Computed values

[r²SCAN+rVV10] Fr2FeSe2 (space group Ibam, no. 72): E_form = -1.0 eV/atom